Relaxed structures from a DFT study of Zn on Al's site near the interface of amorphous Al2O3 on amorphous InGaZnO4

They can include metastable forms and reference structures, such as a clean host or a free molecule. Learned potentials proposed many of the starting structures, and made any amorphous part.

A periodic cell (Al51Ga20In20O158Zn21, charge +1, net moment 2 μB), relaxed in r2SCAN:
270
Lattice="11 0 0 0 11 0 0 0 25.6374" pbc="T T T"
O 7.58 9.477 0.209
O 0.269 9.899 0.235
Ga 8.293 3.731 0.308
In 2.56 3.938 0.5
Zn 6.943 0.242 0.699
Zn 3.531 0.529 0.672
O 5.69 7.174 0.655
Ga 5.68 5.285 1.081
O 8.959 5.316 1.071
In 3.558 7.499 1.099
O 1.373 7.707 1.135
In 9.408 9.075 1.064
O 5.816 3.213 1.166
In 10.94 6.122 1.166
O 3.826 5.375 1.311
O 3.056 2.186 1.636
O 9.079 2.651 1.601
Zn 10.986 2.87 1.641
O 3.332 9.794 1.581
O 0.39 0.945 1.731
Zn 1.456 9.641 1.851
O 0.926 4.457 2.17
O 5.803 0.276 2.342
O 9.635 7.522 2.529
O 8.776 10.594 2.451
Ga 5.782 2.108 2.573
O 6.383 5.542 2.858
Zn 8.432 5.798 2.941
Ga 10.351 0.289 3.088
O 4.279 7.686 3.097
Ga 2.824 2.016 3.439
Zn 8.848 2.869 3.509
O 0.382 9.714 3.495
In 4.254 9.869 3.487
O 1.046 6.704 3.702
O 7.153 2.08 3.808
O 4.578 2.671 3.888
Zn 4.976 4.686 3.975
Ga 1.326 4.863 3.973
Ga 10.725 7.963 3.971
O 2.877 0.344 4.138
In 7.361 10.915 4.129
O 9.348 4.551 4.242
Zn 2.864 7.108 4.299
In 6.02 7.315 4.292
O 1.605 2.998 4.354
O 10.092 1.461 4.478
O 6.012 9.38 4.454
O 3.194 5.176 4.568
O 7.916 6.888 4.994
Zn 1.58 10.181 5.047
O 2.943 8.832 5.134
Ga 5.699 2.424 5.504
O 6.166 4.228 5.52
O 8.754 10.06 5.469
Zn 0.125 2.95 5.674
O 10.64 8.122 5.769
O 6.571 0.892 5.934
O 0.844 4.915 5.907
In 8.281 4.984 5.957
O 5.034 6.829 6.119
In 2.784 4.068 6.407
In 9.752 0.549 6.476
O 4.13 2.345 6.593
In 8.646 8.234 6.576
Zn 0.277 6.543 6.748
O 0.806 10.754 6.737
In 3.87 8.307 6.942
O 9.713 2.636 7.017
Zn 2.728 0.943 7.116
O 1.488 2.534 7.19
O 4.127 10.412 7.318
Zn 5.651 5.401 7.353
O 9.387 6.31 7.386
O 1.724 7.7 7.624
In 6.343 10.828 7.666
O 7.418 4.435 7.782
O 7.027 8.818 7.786
Ga 0.799 9.312 7.92
O 4.006 4.529 8.044
O 8.427 0.419 8.138
In 8.079 2.559 8.499
O 6.071 1.882 8.639
Ga 4.411 2.724 8.553
O 10.112 9.073 8.673
In 0.238 3.07 8.811
Zn 8.506 5.539 9.021
O 4.189 8.334 9.049
O 3.325 1.188 9.132
O 5.953 6.129 9.246
Ga 3.866 10.231 9.231
O 1.947 9.789 9.359
O 10.93 1.153 9.587
O 9.414 3.823 9.631
Zn 2.256 7.623 9.582
In 6.311 8.163 9.652
O 5.695 10.393 9.81
O 1.703 3.942 9.985
In 9.354 10.919 9.985
Zn 1.638 0.542 10.127
O 8.323 7.083 10.242
Ga 9.988 7.927 10.189
Ga 4.704 5.299 10.295
O 4.556 3.434 10.377
O 0.504 6.967 10.416
Zn 6.106 1.272 10.543
O 8.059 1.5 10.583
O 3.218 6.419 10.749
Ga 2.886 3.038 11.157
O 9.747 9.394 11.356
In 1.259 5.381 11.6
O 2.178 1.449 11.7
In 9.181 2.86 11.681
O 3.419 9.371 11.793
O 5.454 5.934 11.987
Zn 7.538 6.286 11.964
Ga 4.252 7.517 11.956
O 5.929 8.486 11.963
O 5.244 1.223 12.235
O 10.947 3.742 12.169
O 8.146 4.545 12.406
Zn 5.045 10.327 12.376
O 2.843 4.246 12.522
O 10.132 1.142 12.798
Ga 0.956 1.336 13.048
Ga 9.811 8.957 13.164
O 8.339 7.732 13.253
Ga 2.304 9.133 13.272
Zn 4.372 4.902 13.389
O 0.57 8.29 13.426
O 3.264 7.365 13.479
Ga 5.952 2.049 13.674
O 0.651 5.612 13.713
O 7.806 2.214 13.813
Ga 6.727 8.442 13.77
O 1.559 10.792 13.846
Al 0.002 4.019 13.91
O 5.879 3.854 14
Al 7.763 4.075 14.061
O 6.301 10.2 14.054
O 0.97 2.618 14.354
Al 0.68 7.023 14.684
O 9.503 9.936 14.673
In 9.319 1.059 14.798
O 9.487 3.906 14.856
O 7.47 5.586 15.043
O 3.166 9.275 15.051
O 5.735 7.615 15.202
O 4.135 5.713 15.313
Al 3.684 7.544 15.285
O 5.324 1.452 15.352
Al 1.987 10.48 15.561
O 10.256 7.272 15.673
Al 6.213 10.944 15.651
O 3.072 3.421 15.834
Al 5.826 5.693 15.806
O 2.019 6.816 15.774
Al 8.688 6.501 15.996
Al 1.405 2.55 16.097
Al 2.508 5.085 16.084
O 7.838 0.339 16.235
Al 9.84 9.012 16.208
O 2.256 1.019 16.284
O 8.167 8.213 16.337
O 0.56 9.677 16.29
Al 4.606 2.765 16.377
O 0.725 4.287 16.408
O 10.542 1.91 16.483
Al 9.842 3.629 16.675
O 5.746 4.1 16.744
O 5.565 9.774 16.782
Al 6.501 8.207 16.911
O 8.085 2.851 17.228
O 8.919 5.194 17.211
O 4.011 7.715 17.275
O 6.588 6.377 17.387
Al 7.269 4.364 17.597
O 2.776 10.205 17.716
Al 7.899 1.198 17.772
Al 4.238 9.353 17.847
O 4.315 1.947 17.901
O 2.636 5.249 17.869
Al 1.031 9.625 17.988
Al 2.674 1.065 18.122
O 1.551 2.535 18.098
Al 2.785 6.925 18.29
O 10.069 9.217 18.253
O 10.271 3.522 18.532
Al 1.217 4.296 18.462
O 1.4 7.986 18.493
O 6.496 0.555 18.648
Al 10.892 1.793 18.655
O 6.739 8.509 18.7
O 0.843 0.176 18.828
O 9.311 0.868 18.778
O 0.07 5.641 18.852
Al 7.143 6.795 19.138
Zn 10.622 7.474 19.06
O 7.439 4.729 19.333
Al 9.38 5.024 19.273
Al 5.13 1.54 19.449
O 8.871 6.797 19.458
O 4.567 9.369 19.641
Al 9.476 10.307 19.581
Al 6.397 9.98 19.779
O 3.352 0.929 19.871
O 3.438 6.8 19.934
O 1.855 4.237 20.27
O 5.909 6.388 20.352
O 0.425 1.882 20.458
O 5.968 2.814 20.457
O 8.014 10.17 20.496
Al 0.971 0.165 20.695
Al 6.12 4.626 20.785
Al 4.835 7.785 20.754
O 5.573 0.364 20.871
Al 2.942 5.456 20.941
O 2.128 9.777 20.854
Al 3.798 10.54 20.929
O 9.733 4.636 20.982
O 10.489 10.213 21.002
O 0.254 7.359 21.055
Al 1.315 2.993 21.423
O 6.2 8.784 21.456
O 4.327 4.57 21.612
Al 6.567 1.656 21.818
Al 1.754 8.259 21.822
Al 0.004 5.656 21.862
O 1.776 6.292 22.065
O 3.616 8.197 22.052
Al 7.595 9.607 22.126
O 8.231 2.308 22.242
O 7.144 4.841 22.302
Al 8.788 4.125 22.402
O 0.972 0.429 22.508
O 2.685 2.421 22.461
O 0.514 3.991 22.633
Al 10.598 10.207 22.845
O 3.87 10.925 22.752
Al 4.114 3.361 22.907
O 6.983 0.087 23.011
O 9.068 9.042 22.96
O 5.591 2.401 23.122
O 9.76 5.92 23.105
Al 2.446 0.828 23.287
O 0.784 8.855 23.275
O 5 6.389 23.617
Al 6.563 5.742 23.726
Al 4.156 7.874 23.677
Al 9.257 7.441 23.78
Al 5.343 10.809 23.755
Al 8.671 1.669 23.864
O 9.978 0.491 24.156
O 9.308 3.505 24.163
O 7.558 7.156 24.195
Al 0.092 3.905 24.322
O 5.355 9.103 24.262
O 4.029 3.464 24.673
O 2.812 8.009 24.767
O 2.132 0.513 24.948
Al 5.69 2.634 25.021
Al 1.034 8.384 25.027
O 6.691 4.584 25.096
O 5.184 0.8 25.227
O 7.49 1.939 25.179
O 0.978 5.131 25.199
O 10.26 7.657 25.223
Al 6.557 8.216 25.223
O 0.559 2.548 25.33
Al 0.428 0.722 25.498

A periodic cell (Al51Ga20In20O158Zn21, charge +1, net moment 2 μB), relaxed in r2SCAN:
270
Lattice="11 0 0 0 11 0 0 0 25.6374" pbc="T T T"
Ga 8.329 3.704 0.049
O 7.611 9.393 0.191
O 0.288 9.865 0.261
In 2.649 3.965 0.518
Zn 3.515 0.512 0.712
O 5.803 7.162 0.709
Zn 6.631 10.838 0.862
O 9.043 5.188 1.129
Ga 5.749 5.269 1.111
In 3.651 7.515 1.097
O 1.438 7.678 1.123
In 9.445 9.035 1.075
O 5.824 3.177 1.175
In 0.043 6.101 1.158
O 3.896 5.393 1.338
O 2.988 2.178 1.639
Zn 0.111 2.855 1.56
O 9.15 3 1.593
O 3.363 9.748 1.594
O 0.245 0.944 1.664
Zn 1.494 9.579 1.844
O 0.972 4.439 2.18
O 5.561 0.286 2.331
O 9.695 7.439 2.512
Ga 5.863 2.077 2.585
O 8.81 10.458 2.572
O 6.45 5.513 2.891
Zn 8.47 5.785 3.008
Ga 10.388 0.244 3.123
O 4.372 7.688 3.118
Ga 2.897 1.998 3.457
O 0.431 9.67 3.485
In 4.314 9.861 3.526
Zn 8.922 2.832 3.562
O 7.289 1.908 3.703
O 1.132 6.677 3.682
O 4.657 2.642 3.898
Zn 5.036 4.678 4.024
Ga 1.363 4.83 3.984
Ga 10.786 7.899 3.958
O 2.9 0.316 4.136
O 9.353 4.532 4.267
Zn 2.947 7.081 4.307
In 6.11 7.337 4.315
O 10.123 1.463 4.446
O 1.678 2.969 4.38
O 6.144 9.41 4.421
In 7.574 10.9 4.373
O 3.236 5.148 4.576
O 7.993 6.899 5.032
Zn 1.621 10.119 5.027
O 3.029 8.807 5.154
O 6.222 4.148 5.533
Ga 5.664 2.38 5.579
Zn 0.113 2.789 5.644
O 10.711 8.061 5.747
O 8.909 10.145 5.79
O 0.819 4.841 5.875
O 6.618 0.913 6.021
In 8.303 4.973 5.988
O 5.103 6.782 6.111
In 2.749 3.998 6.373
O 4.078 2.274 6.576
Zn 0.32 6.474 6.733
In 8.756 8.222 6.695
O 0.965 10.673 6.764
In 9.923 0.446 7.047
In 3.963 8.261 6.969
Zn 2.735 0.844 7.104
O 9.687 2.575 7.079
O 1.457 2.477 7.182
Zn 5.647 5.366 7.393
O 9.444 6.244 7.399
O 4.196 10.348 7.373
O 1.828 7.574 7.593
O 7.423 4.451 7.815
O 7.009 8.774 7.787
In 6.371 10.811 7.763
Ga 0.892 9.168 7.874
O 3.976 4.48 7.998
O 8.354 0.387 8.469
Ga 4.331 2.695 8.547
O 10.161 8.924 8.475
O 6.002 1.896 8.631
In 8.018 2.574 8.552
In 0.211 3.086 8.772
Zn 8.528 5.55 9.043
O 3.292 1.14 9.094
O 4.213 8.27 9.088
O 10.858 1.014 9.245
O 5.929 6.081 9.285
Ga 3.861 10.157 9.295
O 1.948 9.709 9.355
Zn 2.257 7.522 9.574
O 9.439 3.855 9.654
In 6.327 8.132 9.662
O 5.665 10.393 9.901
Zn 1.572 0.527 9.953
O 1.622 3.963 9.996
Ga 9.979 7.981 10.105
O 8.313 7.113 10.222
O 4.473 3.407 10.387
Ga 4.693 5.269 10.35
O 0.462 6.962 10.38
In 9.313 0.227 10.452
Zn 5.97 1.37 10.552
O 7.887 1.783 10.664
O 3.183 6.358 10.781
Ga 2.798 3.058 11.172
O 9.707 9.389 11.312
O 2.056 1.441 11.545
In 1.156 5.379 11.625
In 9.128 3.072 11.713
O 3.447 9.35 11.733
O 5.405 5.901 12.029
Zn 7.501 6.413 11.994
Ga 4.241 7.493 11.956
O 5.95 8.429 11.998
O 5.161 1.209 12.257
O 10.975 3.651 12.299
Zn 5.088 10.298 12.314
O 10.047 1.027 12.376
O 8.105 4.688 12.456
O 2.742 4.205 12.593
Ga 0.829 1.299 12.872
Ga 9.798 9.013 13.149
Ga 2.302 9.147 13.206
O 8.334 7.799 13.288
Zn 4.308 4.87 13.422
O 0.547 8.345 13.367
O 3.224 7.384 13.456
O 0.432 5.687 13.615
Ga 5.95 2.016 13.659
O 7.814 2.221 13.729
O 1.548 10.814 13.717
Ga 6.716 8.472 13.838
O 5.845 3.821 13.99
Al 0.006 4.033 14.088
Al 7.692 4.116 14.072
O 6.294 10.233 14.066
O 0.615 2.318 14.367
Al 0.605 7.073 14.617
O 9.507 10.068 14.63
In 9.339 1.179 14.807
O 9.365 3.845 14.862
O 7.405 5.643 15.029
O 3.129 9.312 15.008
O 5.675 7.643 15.22
O 4.075 5.728 15.319
Al 3.612 7.567 15.269
O 5.321 1.475 15.352
Al 1.939 10.534 15.447
O 10.207 7.373 15.627
O 1.95 6.825 15.679
Al 6.208 10.972 15.672
O 3.013 3.434 15.771
Al 5.768 5.757 15.817
O 0.643 4.289 15.91
Al 8.652 6.579 15.944
Al 2.382 5.093 16.037
Al 1.343 2.542 16.058
O 7.833 0.416 16.239
O 2.223 1.037 16.243
Al 9.805 9.111 16.208
O 0.549 9.744 16.218
Al 4.578 2.816 16.328
O 8.102 8.292 16.259
O 10.495 1.961 16.599
Al 9.772 3.687 16.68
O 5.717 4.149 16.727
O 5.544 9.799 16.801
Al 6.476 8.237 16.926
O 8.919 5.274 17.146
O 3.933 7.727 17.247
O 8.067 2.931 17.256
O 6.565 6.409 17.392
Al 7.252 4.457 17.578
O 2.767 10.267 17.733
Al 7.885 1.273 17.78
O 2.292 5.302 17.825
Al 4.186 9.364 17.831
O 4.29 2.001 17.855
Al 1.011 9.667 17.921
O 1.541 2.628 18.03
Al 2.651 1.112 18.079
O 9.999 9.342 18.139
Al 2.691 6.949 18.277
O 1.348 8.028 18.399
O 10.375 3.694 18.474
O 6.478 0.606 18.647
Al 10.87 1.863 18.574
O 6.738 8.516 18.708
O 0.817 0.227 18.783
O 9.274 0.99 18.829
Al 1.183 4.295 18.816
Al 7.16 6.796 19.147
Zn 10.608 7.546 19.172
O 7.396 4.752 19.322
Al 5.098 1.589 19.396
Al 9.395 5.016 19.413
O 8.873 6.761 19.428
Al 9.482 10.38 19.52
O 4.574 9.408 19.626
O 0.198 5.635 19.715
O 3.376 0.986 19.849
O 3.499 6.767 19.849
Al 6.401 10.007 19.753
O 2.161 4.097 20.334
O 0.499 1.961 20.392
O 5.908 2.863 20.438
O 5.947 6.431 20.401
O 8.026 10.171 20.458
Al 0.994 0.228 20.647
Al 4.838 7.814 20.704
Al 6.107 4.671 20.785
O 5.594 0.395 20.889
O 2.176 9.872 20.881
Al 3.82 10.595 20.911
O 9.579 4.359 21.04
Al 2.973 5.53 21.005
O 0.146 8.089 20.953
O 10.48 10.342 20.97
Al 1.458 2.917 21.462
O 6.187 8.825 21.453
Al 0.053 5.516 21.606
Al 6.495 1.727 21.738
O 4.374 4.653 21.724
Al 1.752 8.289 21.785
O 1.685 6.403 21.865
O 3.63 8.143 22.022
Al 7.644 9.549 22.067
O 8.174 2.129 22.288
O 7.116 4.735 22.318
Al 8.684 3.871 22.405
O 0.972 0.517 22.489
O 2.786 2.366 22.523
O 0.633 3.991 22.562
O 10.004 6.169 22.817
Al 10.641 10.211 22.799
O 3.898 10.879 22.765
Al 4.163 3.372 22.944
O 9.113 9.07 22.917
O 5.594 2.327 23.14
O 7.071 10.972 23.125
Al 2.466 0.777 23.306
O 0.859 8.936 23.308
Al 6.636 5.72 23.708
O 5.111 6.451 23.716
Al 9.387 7.468 23.68
Al 4.176 7.874 23.653
Al 8.368 1.14 23.792
Al 5.361 10.764 23.755
O 9.931 0.373 24.137
O 9.341 3.835 24.09
O 7.684 7.108 24.141
Al 0.136 3.928 24.233
O 5.385 9.077 24.282
O 4.102 3.456 24.708
O 2.858 7.995 24.771
O 2.122 0.493 24.968
Al 1.079 8.375 25.017
O 7.545 1.987 25.116
Al 5.721 2.567 25.057
O 6.727 4.615 25.122
Al 6.607 8.11 25.146
O 5.221 0.737 25.246
O 0.445 2.504 25.229
O 1.059 5.071 25.204
O 10.3 7.612 25.22
Al 0.378 0.69 25.447

A periodic cell (Al51Ga20In20O158Zn21, charge +2, net moment 1 μB), relaxed in r2SCAN:
270
Lattice="11 0 0 0 11 0 0 0 25.6374" pbc="T T T"
O 7.577 9.477 0.222
O 0.27 9.9 0.246
Ga 8.296 3.725 0.304
In 2.567 3.94 0.505
Zn 6.944 0.247 0.702
Zn 3.529 0.53 0.671
O 5.698 7.172 0.671
Ga 5.686 5.283 1.084
O 8.964 5.312 1.068
In 3.564 7.498 1.104
O 1.378 7.707 1.146
In 9.406 9.078 1.066
O 5.828 3.219 1.173
In 10.942 6.124 1.161
O 3.833 5.371 1.337
O 3.07 2.188 1.646
O 9.077 2.648 1.61
Zn 10.985 2.876 1.64
O 3.335 9.803 1.6
O 0.4 0.951 1.74
Zn 1.457 9.639 1.855
O 0.926 4.462 2.18
O 5.826 0.291 2.37
O 9.628 7.525 2.537
O 8.777 10.6 2.464
Ga 5.781 2.123 2.583
O 6.385 5.54 2.878
Zn 8.435 5.796 2.924
Ga 10.353 0.297 3.09
O 4.283 7.688 3.11
Ga 2.823 2.022 3.444
Zn 8.847 2.873 3.509
O 0.382 9.72 3.504
In 4.258 9.876 3.5
O 1.036 6.709 3.726
O 7.136 2.124 3.847
O 4.575 2.697 3.9
Zn 4.953 4.704 3.966
Ga 1.321 4.868 3.982
Ga 10.714 7.972 3.978
In 7.355 10.925 4.128
O 2.897 0.362 4.175
O 9.354 4.56 4.236
Zn 2.851 7.123 4.293
In 6.025 7.321 4.299
O 1.615 3.008 4.37
O 10.093 1.471 4.485
O 6.011 9.384 4.474
O 3.188 5.193 4.596
O 7.913 6.898 5.022
Zn 1.582 10.191 5.043
O 2.942 8.839 5.144
Ga 5.7 2.43 5.5
O 8.745 10.07 5.475
O 6.145 4.257 5.562
Zn 0.131 2.944 5.674
O 10.633 8.131 5.783
O 6.558 0.895 5.94
O 0.836 4.913 5.924
In 8.321 5.001 5.955
O 5.042 6.831 6.142
In 2.78 4.082 6.423
In 9.747 0.558 6.473
O 4.133 2.367 6.611
In 8.642 8.25 6.586
Zn 0.284 6.551 6.744
O 0.804 10.767 6.735
In 3.863 8.307 6.949
O 9.71 2.652 7.023
Zn 2.726 0.941 7.105
O 1.493 2.541 7.201
Zn 5.674 5.385 7.322
O 4.123 10.407 7.331
O 9.396 6.311 7.4
O 1.722 7.706 7.622
In 6.335 10.825 7.664
O 7.427 4.449 7.778
O 7.023 8.82 7.798
Ga 0.786 9.316 7.902
O 8.422 0.425 8.136
O 4.021 4.544 8.083
In 8.075 2.553 8.507
O 6.07 1.884 8.648
Ga 4.403 2.703 8.56
O 10.097 9.078 8.658
In 0.223 3.075 8.803
Zn 8.522 5.538 9.024
O 3.31 1.177 9.131
O 4.177 8.326 9.069
O 5.932 6.125 9.211
Ga 3.855 10.229 9.243
O 1.929 9.784 9.357
O 10.917 1.164 9.591
O 9.399 3.827 9.638
Zn 2.227 7.647 9.585
In 6.306 8.17 9.657
O 5.686 10.388 9.813
O 1.678 3.953 9.992
In 9.347 10.92 9.98
Zn 1.621 0.539 10.121
Ga 4.624 5.281 10.188
O 8.302 7.082 10.232
Ga 9.965 7.938 10.175
O 4.524 3.418 10.379
O 0.476 6.97 10.392
Zn 6.104 1.26 10.548
O 8.053 1.5 10.584
O 3.175 6.407 10.728
Ga 2.858 3.032 11.148
O 9.734 9.395 11.348
In 1.208 5.395 11.589
O 2.162 1.449 11.695
In 9.174 2.841 11.702
O 3.418 9.362 11.779
O 5.425 5.89 11.915
Ga 4.237 7.505 11.925
Zn 7.537 6.291 11.961
O 5.926 8.444 11.953
O 5.234 1.21 12.231
O 10.931 3.749 12.181
O 8.147 4.554 12.398
Zn 5.039 10.311 12.385
O 2.843 4.269 12.513
O 10.13 1.132 12.801
Ga 0.953 1.312 13.056
O 8.336 7.731 13.237
Ga 9.812 8.956 13.159
Ga 2.308 9.125 13.268
Zn 4.388 4.916 13.364
O 0.572 8.286 13.408
O 3.278 7.347 13.461
Ga 5.953 2.044 13.659
O 0.646 5.622 13.688
O 7.807 2.218 13.79
Ga 6.73 8.435 13.777
O 1.571 10.781 13.849
Al 0.015 4.026 13.936
O 5.883 3.86 13.957
O 6.293 10.194 14.043
Al 7.77 4.081 14.058
O 1.004 2.622 14.327
Al 0.679 7.024 14.676
O 9.502 9.931 14.667
In 9.313 1.053 14.802
O 9.481 3.9 14.844
O 7.467 5.59 15.031
O 3.175 9.262 15.032
O 5.735 7.612 15.2
O 5.329 1.458 15.338
O 4.144 5.703 15.293
Al 3.691 7.534 15.276
Al 2.004 10.468 15.572
Al 6.206 10.941 15.645
O 10.254 7.268 15.661
O 3.079 3.42 15.824
Al 5.829 5.701 15.813
O 2.025 6.81 15.753
Al 8.686 6.499 15.995
Al 1.413 2.547 16.083
Al 2.503 5.08 16.075
O 7.832 0.337 16.226
Al 9.844 9.008 16.205
O 2.264 1.019 16.274
O 0.72 4.286 16.342
O 8.168 8.213 16.326
O 0.566 9.666 16.281
Al 4.607 2.762 16.377
O 10.547 1.91 16.453
Al 9.847 3.627 16.666
O 5.758 4.095 16.725
O 5.563 9.77 16.776
Al 6.507 8.21 16.915
O 8.092 2.842 17.22
O 8.919 5.186 17.199
O 4.013 7.705 17.269
O 6.593 6.377 17.383
Al 7.276 4.353 17.595
O 2.778 10.195 17.687
Al 7.901 1.19 17.77
Al 4.239 9.344 17.846
O 4.319 1.944 17.897
O 2.626 5.244 17.858
Al 1.031 9.618 17.983
Al 2.674 1.06 18.116
O 1.552 2.541 18.081
O 10.076 9.215 18.249
Al 2.789 6.918 18.293
O 10.28 3.52 18.519
Al 1.231 4.289 18.492
O 1.405 7.981 18.489
O 6.499 0.551 18.646
Al 10.9 1.79 18.657
O 6.745 8.508 18.699
O 0.861 0.178 18.817
O 9.322 0.86 18.765
O 0.073 5.633 18.835
Al 7.148 6.792 19.139
Zn 10.629 7.469 19.063
O 7.444 4.723 19.328
Al 9.383 5.019 19.273
Al 5.133 1.536 19.448
O 8.878 6.792 19.451
O 4.568 9.364 19.638
Al 9.477 10.303 19.579
Al 6.4 9.977 19.782
O 3.354 0.922 19.863
O 3.441 6.791 19.934
O 1.863 4.235 20.278
O 5.913 6.385 20.35
O 0.435 1.882 20.451
O 5.969 2.812 20.457
O 8.017 10.172 20.497
Al 0.98 0.162 20.69
Al 6.123 4.623 20.788
Al 4.839 7.781 20.755
O 5.575 0.362 20.87
O 2.134 9.773 20.853
Al 3.804 10.538 20.929
O 9.741 4.633 20.981
Al 2.949 5.456 20.955
O 10.497 10.21 20.995
O 0.265 7.349 21.054
Al 1.319 2.987 21.432
O 6.204 8.783 21.453
O 4.334 4.57 21.622
Al 6.57 1.654 21.819
Al 1.758 8.258 21.824
Al 0.008 5.654 21.869
O 1.78 6.288 22.076
O 3.62 8.189 22.054
Al 7.598 9.607 22.127
O 8.234 2.307 22.243
O 7.149 4.841 22.303
Al 8.792 4.124 22.403
O 0.975 0.431 22.502
O 2.69 2.418 22.466
O 0.516 3.986 22.637
Al 10.602 10.207 22.841
O 3.875 10.921 22.755
Al 4.119 3.359 22.914
O 6.987 0.087 23.014
O 9.073 9.042 22.96
O 5.594 2.397 23.127
O 9.762 5.917 23.109
Al 2.449 0.823 23.287
O 0.789 8.857 23.278
O 5.004 6.391 23.633
Al 6.569 5.742 23.728
Al 4.159 7.875 23.682
Al 9.261 7.441 23.782
Al 5.347 10.809 23.76
Al 8.674 1.665 23.863
O 9.985 0.49 24.158
O 9.312 3.502 24.168
O 7.563 7.156 24.202
Al 0.096 3.903 24.326
O 5.358 9.103 24.269
O 4.035 3.464 24.681
O 2.817 8.013 24.778
O 2.132 0.51 24.949
Al 5.696 2.636 25.023
Al 1.038 8.387 25.031
O 6.694 4.582 25.098
O 5.19 0.799 25.239
O 7.495 1.939 25.183
O 0.985 5.128 25.204
O 10.266 7.657 25.228
Al 6.56 8.213 25.228
O 0.563 2.548 25.338
Al 0.43 0.722 25.5
